At the r²SCAN+rVV10 level, the reaction Hf(MeCp)2Me2 → Hf(MeCp)2Me* + Me* (Hf(MeCp)2Me2 = dimethylbis(methylcyclopentadienyl)hafnium) on amorphous HfO2 surface bearing 6.7 OH groups per nm² (simulation cell cross-section 1.19 nm²) (remark: one patch of a glass that a learned potential made; other bonds change too) shows a Hf–O separation at the saddle point for the bond that forms of 2.35 angstrom, a C–Hf separation at the saddle point for the bond that forms of 2.49 angstrom, a Hf–C separation at the saddle point for the bond that breaks of 2.71 angstrom and a lower bound on the imaginary frequency of the transition state of 138 cm⁻¹.